[r2SCAN+rVV10] amorphous SiO₂ surface with OSiMe3 and OH coverages of 2.1 and 2.1 nm⁻², respectively, etch step (*O)3Si(OSi(CH3)3) + HF(g) + HF(g) → (*O)2SiF(OSi(CH3)3) + *OH + HF(g) (HF breaking the Si-O back bond, with a second HF as the proton's relay), at the silicon atom originally bound to oxygen at 1.60, 1.60, 1.66 and 1.66 Å, with the 1.66 Å bond being cleaved, 1.45 nm² slab model (remark: not checked against measurements; one patch of a glass that a learned potential made; one site of one small amorphous model; the reference surface relaxed to a lower form): co-adsorption energy of the two reactant molecules (negative if bound) = -0.99 eV, reaction energy ΔEr (free reactants → free products) = -0.93 eV, reaction energy E_rxn (separated reactants to separated products, best of the sites sampled) = -1.46 eV, relative energy of the adsorbed product state (separated reactants = 0) = -1.50 eV